Computed values

When the band of the bend of OH bonded to Ga (the lower in wavenumber of 2 such; one mode per cell) at the reacting site before the step O-H* + O-ZnEt* → (O)2Zn* + C2H6 (earlier: ZnEt2 binds at O-H and loses Et as C2H6) on amorphous InGaZnO4 surface carrying 6.9 × 10¹⁴ OH/cm² (1.2 nm² cell) is calculated with DFT-PBEsol (remark: not checked against measurements; one small patch, and a learned potential made the glass; rough, from few k-points), the infrared intensity (per cell, summed over both in-plane directions) is 77 km/mol.

When a recoiling As atom in AlAs (F-43m) (bonded to 4 Al, 144-atom cell at 0 K, kicked along [-0.2 -1 -0.57], 29° from pointing at a bonded neighbour, on a line that passes 1.2 Å from the Al atom 2.1 Å ahead, one trajectory after a recoil of 29.7 eV) is calculated with r2SCAN molecular dynamics, the kinetic energy of the struck atom (at 675.39 fs) is 0.49 eV.

When F_O–C_O in bixbyite In2O3 (charge 0, spin 1/2, about C1 symmetry, nucleus: O with 4 In at 2.14 to 2.33 Å, 2.79 Å from the atom with the most spin) is calculated with DFT-HSE06 (remark: this charge is never the stable one), the isotropic ¹⁷O hyperfine coupling a is -43.9 MHz, the axial ¹⁷O hyperfine coupling b (A∥ = a + 2b) is -15.6 MHz, the quadrupole coupling eQVzz/h of ¹⁷O is 2.49 MHz, the field-gradient asymmetry η is 0.15, the net spin on the atom (in its Voronoi cell) is 0.092 electrons and the net s spin on the atom (in its PAW sphere) is 0.006 electrons.

When CH3F(a) → CH3(a) + F(a) on the Ir(100) facet is calculated with harmonic transition-state theory on optB88-vdW//rev-vdW-DF2 (remark: the same calculation in rev-vdW-DF2 missed its lab check on barriers), the log10 of the forward rate constant in s⁻¹ (200 °C) is -1.6, the log10 of the forward rate constant in s⁻¹ (300 °C) is 0.9, the log10 of the forward rate constant in s⁻¹ (400 °C) is 2.7, the log10 of the backward rate constant in s⁻¹ (300 °C, per site at unit coverages) is -4.0 and the log10 of the reaction probability per collision from the gas (300 °C) is -11.0.

When the reaction O-H* + BCl3 → O-BCl2* + HCl (first ligand exchange) on hydroxylated wurtzite ZnO(0001), with 5.6 bridging OH per nm² (1.08 nm² cell) is calculated with r2SCAN+rVV10 (remark: this method missed its lab check on barriers; a barrierless path may exist; a higher saddle may lie on the way; other bonds change too; the polar slab has an unscreened field; the saddle may be that of another motion), the activation barrier (from an intermediate) is 1.66 eV, the transition-state energy (relative to the separated reactants) is -1.99 eV, the reverse barrier (from an intermediate) is 1.35 eV and the overall barrier (largest rise from any state to a later one, desorption included) is 2.19 eV.

We ran r2SCAN+rVV10 on a short-circuited Ag(111)/HfO2(111)/Ag(111) capacitor with the film in the ferroelectric Pca2_1 phase (6 cation planes thick, fcc Ag strained to fit the film, abrupt single-domain model, polarization counted from cubic fluorite, planes counted from the interface that the polarization points away from) (remark: not checked against measurements; the electrode is strained by up to 7.0%; an electrode reconstructed) and found that its density of states at the Fermi level in cation plane 1 is 0.022 per eV per cation, its density of states at the Fermi level in cation plane 2 is 0.0012 per eV per cation, its density of states at the Fermi level in cation plane 3 is 8.2e-05 per eV per cation, its density of states at the Fermi level in cation plane 4 is 0.00021 per eV per cation, its density of states at the Fermi level in cation plane 5 is 0.0045 per eV per cation and its density of states at the Fermi level in cation plane 6 is 0.081 per eV per cation.

When Sc,Mo-codoped polar orthorhombic HfO2 (Pca2₁) with 6.25% Sc and 3.12% Mo on the cation sites (stress-free, one quasi-random Hf29Sc2MoO64 cell) is calculated with DFT-PBEsol (remark: not checked against measurements), the mean optical permittivity is 5.30.

When MoF2* + H* → MoF* + HF* on Si-terminated Mo5Si3(110) is calculated with harmonic transition-state theory on optB88-vdW//rev-vdW-DF2 (remark: the same calculation in rev-vdW-DF2 missed its lab check on barriers; the saddle is only one stage's, and another may be higher; DFT didn't follow the whole path), the log10 of the forward rate constant in s⁻¹ (200 °C, per site at unit coverages) is 0.6, the log10 of the forward rate constant in s⁻¹ (300 °C, per site at unit coverages) is 2.9, the log10 of the forward rate constant in s⁻¹ (400 °C, per site at unit coverages) is 4.4 and the log10 of the backward rate constant in s⁻¹ (300 °C, per site at unit coverages) is 10.8.